Calculated properties

tetragonal ZnGe2P2 (space group I4_1/amd)
functional: r²SCAN+rVV10
volume: 20.4 Å³/atom

cubic LiYMg6 (space group P-43m), compare: mixture
functional: RPBE
RPBE equilibrium volume: 24.96 Å³/atom
E_form (GGA-RPBE): -0.012 eV/atom
maximum atomic moment m_max at the RPBE level: 0.00 μB

K4Bi3SbO12 (space group P-1)
functional: r2SCAN meta-GGA
density ρ: 5.46 g/cc
decomposition energy ΔEd (compound minus competing phases): 4 meV per atom
E_coh per atom: 3.75 eV/atom

monoclinic YTh2C6 (space group C2/c)
functional: r2SCAN meta-GGA
volume: 15.2 Å³/atom